{"formula": "TlAgBaF6", "sg": "P312", "xc": "r2SCAN", "electron DOS effective mass [m_0]": 0.75, "effective density of states in the conduction band at 300 K [cm^-3]": 1.6e+19, "spacing of the two lowest CBs [eV]": 3.57, "density-of-states mass md* for holes [m_0]": 37, "Nv at 300 K [cm^-3]": 5.6e+21, "energy separation between the two highest valence bands [eV]": 0.00}
{"formula": "potassium radium fluoride (K₂RaF₄)", "sg": "I4₁/amd, no. 141", "xc": "r2SCAN", "electron DOS effective mass [m_0]": 0.52, "effective density of states in the conduction band at 300 K [cm^-3]": 9.5e+18, "spacing of the two lowest CBs [eV]": 1.87, "valence-band hole effective mass [m_0]": 2.4, "density-of-states mass md* for holes [m_0]": 12, "Nv at 300 K [cm^-3]": 9.9e+20}
{"formula": "K2CaThS4", "sg": "P2/m", "xc": "r²SCAN+rVV10", "electron DOS effective mass [m_0]": 1.0, "effective density of states in the conduction band at 300 K [cm^-3]": 2.6e+19, "spacing of the two lowest CBs [eV]": 0.93, "valence-band hole effective mass [m_0]": 1.8, "density-of-states mass md* for holes [m_0]": 2.3, "Nv at 300 K [cm^-3]": 8.8e+19}
{"formula": "radium manganese thorium oxide (Ra₂MnThO₆)", "sg": "Fm3̄m, no. 225", "xc": "r²SCAN+U", "electron DOS effective mass [m_0]": 14, "effective density of states in the conduction band at 300 K [cm^-3]": 1.3e+21, "energy of the next same-spin conduction band above the lowest conduction band [eV]": 0.00, "valence-band hole effective mass [m_0]": 1.9, "density-of-states mass md* for holes [m_0]": 9.7, "Nv at 300 K [cm^-3]": 7.5e+20}
{"formula": "nickel titanium oxide (NiTiO₃)", "sg": "P1, no. 1", "xc": "r²SCAN+U", "electron DOS effective mass [m_0]": 8.0, "effective density of states in the conduction band at 300 K [cm^-3]": 5.7e+20, "energy of the next same-spin conduction band above the lowest conduction band [eV]": 0.01, "energy separation to the opposite-spin conduction band minimum [eV]": 0.05, "valence-band hole effective mass [m_0]": 9.0, "density-of-states mass md* for holes [m_0]": 4.4}
{"formula": "AsBSe₄", "sg": "I4̄, no. 82", "xc": "r²SCAN+rVV10", "electron DOS effective mass [m_0]": 0.61, "effective density of states in the conduction band at 300 K [cm^-3]": 1.2e+19, "spacing of the two lowest CBs [eV]": 1.90, "valence-band hole effective mass [m_0]": 0.48, "density-of-states mass md* for holes [m_0]": 0.49, "Nv at 300 K [cm^-3]": 8.5e+18}
{"formula": "CsHSe", "sg": "P2₁/m, no. 11", "xc": "r²SCAN+rVV10", "electron DOS effective mass [m_0]": 0.58, "effective density of states in the conduction band at 300 K [cm^-3]": 1.1e+19, "spacing of the two lowest CBs [eV]": 0.37, "valence-band hole effective mass [m_0]": 1.2, "density-of-states mass md* for holes [m_0]": 2.3, "Nv at 300 K [cm^-3]": 8.5e+19}
{"formula": "C₄H₃BrN₂", "sg": "P2₁/c, no. 14", "xc": "r²SCAN+rVV10", "electron DOS effective mass [m_0]": 6.1, "effective density of states in the conduction band at 300 K [cm^-3]": 3.8e+20, "spacing of the two lowest CBs [eV]": 0.00, "valence-band hole effective mass [m_0]": 2.0, "density-of-states mass md* for holes [m_0]": 3.7, "Nv at 300 K [cm^-3]": 1.8e+20}
{"formula": "Fe2O(CO3)2", "sg": "P321", "xc": "r²SCAN+U", "electron DOS effective mass [m_0]": 28, "effective density of states in the conduction band at 300 K [cm^-3]": 3.7e+21, "energy of the next same-spin conduction band above the lowest conduction band [eV]": 0.00, "valence-band hole effective mass [m_0]": 8.3, "density-of-states mass md* for holes [m_0]": 9.0, "Nv at 300 K [cm^-3]": 6.8e+20}
{"formula": "30R-SZn", "expt.": "SZn (phase not stated): hole mass 0.58 m_e", "xc": "r2SCAN", "electron DOS effective mass [m_0]": 0.20, "effective density of states in the conduction band at 300 K [cm^-3]": 2.2e+18, "spacing of the two lowest CBs [eV]": 0.22, "valence-band hole effective mass [m_0]": 1.2, "density-of-states mass md* for holes [m_0]": 1.9, "Nv at 300 K [cm^-3]": 6.7e+19}
{"formula": "C₆H₁₀N₈S₂", "sg": "C2/c, no. 15", "xc": "r²SCAN+rVV10", "electron DOS effective mass [m_0]": 6.4, "effective density of states in the conduction band at 300 K [cm^-3]": 4.1e+20, "spacing of the two lowest CBs [eV]": 0.00, "valence-band hole effective mass [m_0]": 3.6, "density-of-states mass md* for holes [m_0]": 7.9, "Nv at 300 K [cm^-3]": 5.5e+20}
{"formula": "OS₂Y₂", "sg": "P2₁/c, no. 14", "xc": "r2SCAN", "electron DOS effective mass [m_0]": 5.3, "effective density of states in the conduction band at 300 K [cm^-3]": 3e+20, "spacing of the two lowest CBs [eV]": 0.00, "valence-band hole effective mass [m_0]": 1.2, "density-of-states mass md* for holes [m_0]": 1.4, "Nv at 300 K [cm^-3]": 4.3e+19}
{"formula": "barium oxide (BaO₂)", "sg": "Pnma, no. 62", "xc": "r2SCAN", "electron DOS effective mass [m_0]": 3.7, "effective density of states in the conduction band at 300 K [cm^-3]": 1.8e+20, "spacing of the two lowest CBs [eV]": 0.00, "valence-band hole effective mass [m_0]": 2.7, "density-of-states mass md* for holes [m_0]": 9.7, "Nv at 300 K [cm^-3]": 7.6e+20}
{"formula": "sodium cobalt oxide (Na₉Co₂O₇)", "sg": "Pca2₁, no. 29", "xc": "r²SCAN+U", "electron DOS effective mass [m_0]": 15, "effective density of states in the conduction band at 300 K [cm^-3]": 1.4e+21, "energy of the next same-spin conduction band above the lowest conduction band [eV]": 0.00, "valence-band hole effective mass [m_0]": 49, "density-of-states mass md* for holes [m_0]": 17, "Nv at 300 K [cm^-3]": 1.7e+21}
{"formula": "MnO₂₄P₆Ta₃", "sg": "P1, no. 1", "xc": "r²SCAN+U", "electron DOS effective mass [m_0]": 5.0, "effective density of states in the conduction band at 300 K [cm^-3]": 2.8e+20, "energy of the next same-spin conduction band above the lowest conduction band [eV]": 1.66, "energy separation to the opposite-spin conduction band minimum [eV]": 1.74, "valence-band hole effective mass [m_0]": 7.8, "density-of-states mass md* for holes [m_0]": 7.3}
{"formula": "potassium barium iodide (K₆BaI₈)", "sg": "Fm3̄m, no. 225", "xc": "r²SCAN+rVV10", "electron DOS effective mass [m_0]": 0.35, "effective density of states in the conduction band at 300 K [cm^-3]": 5.2e+18, "spacing of the two lowest CBs [eV]": 0.08, "valence-band hole effective mass [m_0]": 3.2, "density-of-states mass md* for holes [m_0]": 5.7, "Nv at 300 K [cm^-3]": 3.4e+20}